Calculated properties

acidic Si–O hydrolysis (cluster: SiF3-OSi(OH)3, model for: SiO2, etchant: aq. H3O⁺), no further explicit waters, etchant at 1 mol/L, associative path by ωB97M-V/SMD//B3LYP-D4 (remark: this method missed its lab check; with so few waters the barrier may be far off) → Δ‡G at 25 °C (greatest increase from the reactants or any preceding local minimum) 109.7 kJ/mol, log10 of the per-bond transition state theory rate in s⁻¹ at 25 °C in 1 M etchant -6.4, log_10 of the per-bond second-order Eyring rate constant (M⁻¹ s⁻¹) at 25 °C in the dilute limit -6.4
diamond (C), S–Si complex (S_C–Si_C), charge -1, spin 1/2, about Cs symmetry, nucleus: C with 3 C at 1.45 to 1.53 Å and 1 S at 1.72 Å, 2.98 Å from the atom with the most spin, mean of 2 alike by DFT-HSE06 → ¹³C hyperfine tensor eigenvalue with the smallest absolute value -0.13 MHz, ¹³C hyperfine tensor eigenvalue with the second-largest absolute value 1.72 MHz, ¹³C hyperfine principal value Azz (largest in magnitude) 6.62 MHz, part of the ¹³C hyperfine constant a_iso due to core-electron spin polarization -1.60 MHz
α-cristobalite SiO2(101) surface with 4.9 single silanol groups per nm², band of the bend of OH bonded to Si (mixed with the symmetric Si-O stretch of OH bonded to Si; the 6th highest in wavenumber of 6 such; one mode per cell) at the reacting site before the step Si-O-H* + HfCl4 → Si-O-HfCl3* + HCl (earlier: SiCl4 binds at O-H and loses Cl as HCl, then H2O replaces the grafted group's Cl with OH, releasing HCl (three times)), 1.6 nm² cell by DFT-PBEsol (remark: not checked against measurements; rough, from few k-points) → infrared intensity per cell, sum of the two in-plane polarizations 66 km/mol
reaction AlH3(N(CH3)3)* → AlH3* + N(CH3)3* on Ru(0001) precovered with 1.3 hfac per nm², 1.59 nm² cell, hfac: hexafluoroacetylacetonate by harmonic transition-state theory on rev-vdW-DF2 (remark: this method missed its lab check on clean surfaces' barriers; it may split as it lands; may be too fast, as any rise to the separated fragments isn't counted) → log10 of the forward rate coefficient in s⁻¹ at 200 °C -6.5, log10 of the forward rate coefficient in s⁻¹ at 300 °C -3.2, log10 of the forward rate coefficient in s⁻¹ at 400 °C -0.8
clean Cu(111), Cl atom (bonded to C; one of 2 alike) of intact adsorbed CCl4, coverage 1.14 per nm² by PBEsol ΔSCF on r2SCAN+rVV10 geometries (remark: its lab check passed, but had no case like this; at best metastable, as a reacted form is lower; a charge-transfer final state, so the main line may lie higher) → Cl 2p3/2 BE (vs. EF, one-point calibration to experiment) 200.04 eV
Hf(NMe2)4 adsorbed on fluorinated bixbyite In2O3(111), with 10.1 F per nm², coverage 0.56 per nm², intact by HSE06-D3//r2SCAN+rVV10 (remark: not checked against measurements; the gap nearly closes, so it's sensitive to the cell and method; one of several forms of this termination; a bond of the surface opens) → adsorption energy (negative if bound) -3.20 eV
elementary step CoCl2* → CoCl* + Cl* on CoSi(100) (Co/Si termination, Si precoverage 13.7 nm⁻²), 1.17 nm² cell by RPBE//rev-vdW-DF2 (remark: the surface itself rearranges; the layer rearranges into a higher form than its reference, and a lower one may exist; the saddle has no imaginary mode on a rigid slab; the top lies below the separated reactants or products) → transition-state energy relative to the separately adsorbed products 1.11 eV
amorphous In-Ga-Zn oxide (In:Ga:Zn = 3:1:2), In atom (bonded to 6 O; 3.69 Å from the defect) at interstitial H (charge -1; as H on metal; nearest metals In at 1.9 Å, In at 2.0 Å, Zn at 2.3 Å, Zn at 2.8 Å and In at 3.2 Å) by HSE06 on r2SCAN geometries (remark: such values missed their lab check, which had only other elements; a learned potential made the glass; usually not the lowest form at this charge) → ¹¹⁵In NMR quadrupolar coupling parameter C_Q 353 MHz
rhombohedral LaAlO3 in R-3c, N on O's site next to a vacancy of O, in its lowest form at each charge by DFT-r2SCAN (remark: rough, as the host's stress is far from linear; not checked against measurements) → lowest principal value of the elastic dipole tensor for q = -1, EF = E_VBM (positive = expansive) -3.8 eV, intermediate principal component of the defect elastic dipole in charge state -1, Fermi energy at the valence-band maximum, positive for a defect that expands the host 4.1 eV, maximum eigenvalue of the elastic dipole tensor Pij for q = -1 and EF = E_VBM (positive = expansive) 5.0 eV
M-phase (P21/c) ZrO2 (-111) film with 6 layers of metal ions and vacuum on both sides, bare, doped with 1 Be for Zr and 1 O vacancy per 44 Å² cell, dopants in the middle layers by r2SCAN+rVV10 (remark: not checked against measurements; the k-mesh can miss a band edge) → ionisation energy on the higher-vacuum-level side 6.80 eV, ionization potential (IP) at the face with the lower vacuum level 6.48 eV, electron affinity referenced to the higher of the slab's two vacuum levels 3.42 eV, EA (lower-vacuum-level face) 3.11 eV, calculated E_gap (counting any surface states) 3.37 eV
Pca2₁ HfO2 with 12.5% Ce on the cation sites, clamped to the polar phase's (111) plane at -2% biaxial strain, in its own lowest orientation, one quasi-random Hf28Ce4O64 cell by r2SCAN+rVV10 (remark: not checked against measurements) → minimum pseudocubic lattice parameter 5.051 Å, intermediate axis length of the pseudocubic unit cell 5.076 Å, largest of the three pseudocubic cell lengths 5.222 Å
beta-Si3N4 in P6_3/m, Hf–O complex (Hf_Si–O_N), charge 0, spin 1/2, on the N site with 3 Si at a mean 1.73 Å, about Cs symmetry, nucleus: Si with 4 N at 1.73 to 1.74 Å, 4.64 Å from the atom with the most spin by DFT-HSE06 (remark: this charge is never the stable one) → Voronoi atomic spin population ρ 0.013 electrons, s-projected spin magnetization within the atom's PAW sphere 0.005 electrons, spin-up minus spin-down p occupation in the atom's PAW sphere 0.007 electrons, d-projected spin magnetization within the atom's PAW sphere 0.001 electrons
Sn(NH2)2Cl2···NH3 precursor complex on the gas-phase protolysis pathway to Sn(NH2)3Cl + HCl, singlet by PBE0-D3(BJ)//ωB97X-D3(BJ) (remark: not checked against measurements) → H(298 K) − ΣH(free reactants, 298 K) -48.2 kJ/mol
amorphous phase of In-Ga-Zn-O with 10:1:1 cation stoichiometry, O atom (neighbours In at 2.04 Å (which has 5 O), In at 2.11 Å (5 O), In at 2.14 Å (5 O); 2.62 Å from the defect) at an O vacancy (charge +2; the missing O was bonded to 4 In; nearest metals In at 2.1 Å, In at 2.4 Å, In at 2.4 Å, In at 2.7 Å and In at 3.6 Å) by DFT-r2SCAN (remark: such values missed their lab check; a learned potential made the glass) → ¹⁷O quadrupole coupling C_Q (eQV_zz/h) 4.22 MHz, ηQ 0.85
otherwise H-passivated Ge(111) surface, reaction CH3* + H* → CH4(g) (recombinative desorption) at two neighbouring top atoms (Ge-CH3 and Sn-H), 1.25 nm² cell by r2SCAN+rVV10 → zero-point correction to the activation barrier -0.09 eV, zero-point vibrational energy (ZPVE) correction to the reaction energy for forming the separated products 0.04 eV
zinc-blende SiGe in F-43m, Y on Si's site, an ordered alloy, charge 0, spin 1/2, about Cs symmetry, nucleus: Si with 4 Ge at 2.38 to 2.41 Å, 5.28 Å from the atom with the most spin, mean of 2 alike by PBEsol on HSE06 geometries (remark: sensitive to the k-mesh; the isotropic part lacks core polarization) → isotropic hyperfine constant a(²⁹Si) -4.99 MHz, silicon-29 dipolar hyperfine coupling constant (A∥ − A_iso)/2 -0.65 MHz
(1-102) surface of α-Al2O3 with 4.1 HF per nm² adsorbed on the clean surface, removal of one surface atom as H2O(g), 1.22 nm² cell by RPBE//r2SCAN+rVV10 (remark: not checked against measurements; an upper bound) → ΔE_removal at the most favorable site found, with any ligands drawn from the surface 1.77 eV
wurtzite GaN with 8.33% of the anions replaced by P, stress-free, Ga48P4N44 cell, single domain by DFT (LDA) (remark: not checked against measurements) → piezoelectric stress coefficient e33 0.75 C m⁻², piezoelectric stress coefficient e31 -0.38 C m⁻², piezoelectric stress coefficient e15 -0.27 C m⁻², piezoelectric modulus e31,f of a laterally clamped film -0.56 C m⁻²
N1 Nb1 in Fm-3m, under a constant hydrostatic tension of 2 GPa, in tension along [111], other stresses relaxed, stress and strain counted from the hydrostatic state by DFT-PBEsol (remark: in r2SCAN the structure is unstable, or nearly so, even before it's strained) → true stress at 42.5% tensile strain 95.3 GPa, true stress at 45% tensile strain 97.7 GPa, true stress at 47.5% tensile strain 99.0 GPa, true stress at 50% tensile strain 99.7 GPa, true stress at 52.5% tensile strain 99.7 GPa, true stress at 55% tensile strain 99.2 GPa
Al(CH3)BrCl/D0_23-ZrAl3(110) (Al-terminated) by detailed balance with unit sticking on RPBE//rev-vdW-DF2 (remark: the same calculation in rev-vdW-DF2 missed its lab check on binding energies) → log10 of the thermal desorption rate constant k_des in s⁻¹ at 200 °C 5.8, log10 of the thermal desorption rate constant k_des in s⁻¹ at 300 °C 7.8, log10 of the thermal desorption rate constant k_des in s⁻¹ at 400 °C 9.1
CH3OH* dissociation to CH2OH* + H* on C6H6/Mo(110) with 1.7 C6H6 species/nm², 1.75 nm² cell by harmonic transition-state theory on optB88-vdW//rev-vdW-DF2 (remark: the same calculation in rev-vdW-DF2 missed its lab check on clean surfaces' barriers) → log10 of the forward rate coefficient in s⁻¹ at 200 °C 5.7, log10 of the forward rate coefficient in s⁻¹ at 300 °C 6.8, log10 of the forward rate coefficient in s⁻¹ at 400 °C 7.6, log10 of the site-normalized backward rate constant in s⁻¹ at unit coverages, 300 °C 1.9
amorphous phase of In-Ga-Zn-O with 5:1:6 cation stoichiometry, O atom (neighbours Zn at 1.88 Å (which has 3 O), In at 2.06 Å (4 O), In at 2.12 Å (5 O); 2.43 Å from the defect) at an O vacancy (charge +2; the missing O was bonded to 3 In and 1 Ga; nearest metals In at 2.4 Å, In at 2.5 Å, Ga at 2.6 Å, In at 2.8 Å and Zn at 3.4 Å), 1 eV broadening, energy scale calibrated to ZnO's measured peak by r2SCAN with a full core hole (remark: not checked against measurements; a learned potential made the glass) → oxygen K-edge photoabsorption cross section at peak 1 of 4 1.06 Mb, O K-edge XANES peak height (absolute cross section, 2nd of 4 peaks) 0.64 Mb, maximum cross-section of the 3rd of 4 peaks in the O K-edge absorption spectrum 0.41 Mb, O K-edge absorption cross section at the 4th of 4 peaks 0.47 Mb
Ti in P6_3/mmc, mode I cleavage on (10-11), cut between atomic planes 1.86 Å apart by DFT-r2SCAN (remark: in r2SCAN the structure is unstable, or nearly so, even before it's strained; r2SCAN probably overstates the clean faces' magnetism) → traction at a rigid opening displacement of 0.15 Å 9.70 GPa, traction at a rigid opening displacement of 0.3 Å 15.3 GPa, traction at a rigid opening displacement of 0.45 Å 14.5 GPa, traction at a rigid opening displacement of 0.6 Å 16.1 GPa, traction at a rigid opening displacement of 0.8 Å 18.2 GPa, traction at a rigid opening displacement of 1.05 Å 18.9 GPa
monoclinic HfO2 in P21/c, In on Hf's site next to interstitial Li, charge +1, spin 1/2, about C1 symmetry by DD-PBE0 on HSE06 geometries → summed spin population Σρ(Hf) -0.04 electrons, summed spin population Σρ(In) 0.00 electrons, summed spin population Σρ(Li) 0.00 electrons, summed spin population Σρ(O) 1.03 electrons
zircon-type HfSiO4, Co incorporated on the Hf sublattice (Co_Hf), charge -2, spin 3/2, about Cs symmetry, nucleus: O with 1 Si at 1.60 Å, 1 Co at 2.05 Å and 1 Hf at 2.16 Å, 2.05 Å from the atom with the most spin by r2SCAN on HSE06 geometries → Voronoi atomic spin population ρ 0.036 electrons
CO2 dissociation to CO + O on Ir(111) with 3.9 preadsorbed CO per nm², 1.03 nm² cell by r2SCAN+rVV10//rev-vdW-DF2 (remark: the same calculation in rev-vdW-DF2 missed its lab check on clean surfaces' barriers) → activation energy from the adsorbed reactant 0.67 eV, transition-state energy relative to the separately adsorbed products 1.41 eV, apparent activation barrier, referenced to the gas-phase reactant 0.39 eV, transition-state energy relative to that on the clean surface, both referenced to the gas phase 0.23 eV
C1 W1 in P-6m2, WC-type structure, under a constant hydrostatic tension of 2 GPa, in tension along [0001], other stresses relaxed, stress and strain counted from the hydrostatic state by RPBE → true stress at 1% tensile strain 8.25 GPa, true stress at 2.5% tensile strain 19.9 GPa, true stress at 5% tensile strain 37.2 GPa, true stress at 7.5% tensile strain 51.9 GPa, true stress at 10% tensile strain 64.4 GPa
dissociation of adsorbed SiH3Cl into SiH3* and Cl* on the Ni/Si-terminated (111) surface of NiSi at a Cl precoverage of 6.9 nm⁻², 1.16 nm² cell by optB88-vdW//rev-vdW-DF2 (remark: the same calculation in rev-vdW-DF2 missed its lab check on clean surfaces' barriers; the layer rearranges into a higher form than its reference, and a lower one may exist; the surface itself rearranges; DFT didn't follow the whole path) → transition-state energy relative to the separately adsorbed products 1.73 eV
one adsorbed Zn atom at an A-type step (square, {100}-like step face) on Zn(0001) by r2SCAN+rVV10 (remark: this method missed its lab check on metal adatoms) → adsorption energy of the adatom attached to the step from the lower terrace, free-atom reference (negative = bound) -1.428 eV
V_O defect in the vicinity of the interface between Al2O3 and the Ga-terminated (001) surface of GaAs, 1.3 Å into the amorphous Al2O3 from interface 2, the lower cation-terminated (001) face of GaAs against Al2O3, at a site bonded to 2 Al + 1 Ga by DFT-HSE06 (remark: one site in one model; not converged with the cell's size; a lower structure may be missing; this method missed its lab check) → trap energy ET − Ev in GaAs band-edge reference, vertical transition +2 → +1 1.53 eV, relaxation energy after the vertical transition from charge +2 to +1 0.86 eV, trap energy ET − Ev in GaAs band-edge reference, vertical transition +1 → +2 -0.08 eV, relaxation energy after the vertical transition from charge +1 to +2 0.76 eV, ΔQ (+2/+1) 6.0 amu^½ Å
substitutional S on the O site near the interface of amorphous HfO2 on monolayer MoS2, 1.4 Å into the amorphous HfO2 from interface 2, at a site bonded to 3 Hf by HISS (remark: one site in one model; a metastable level in HSE06; a nearby site is lower; a lower state of another sort isn't counted; includes a wider rearrangement of the stack; its depth differs with its charge; the same calculation in HSE06 missed its lab check) → energy separation from the monolayer MoS2 VBM up to the (+4/+3) transition level 1.13 eV
β-Ga2O3, Co incorporated on the Ga sublattice (Co_Ga), charge 0, on the Ga site with 6 O at 1.94 to 2.07 Å by DFT-r2SCAN (remark: such values missed their lab check, which had only other elements; the ground state's spin is unsure) → ΔEB(Ga 2p) relative to the perfect crystal (initial state, mean of 4 atoms 3.0 Å from the defect centre) 0.00 eV, ΔEB(Ga 2p) relative to the perfect crystal (initial state, mean of 5 atoms 3.3 Å from the defect centre) -0.01 eV, ΔEB(Ga 2p) relative to the perfect crystal (initial state, mean of 2 atoms 3.4 Å from the defect centre) 0.05 eV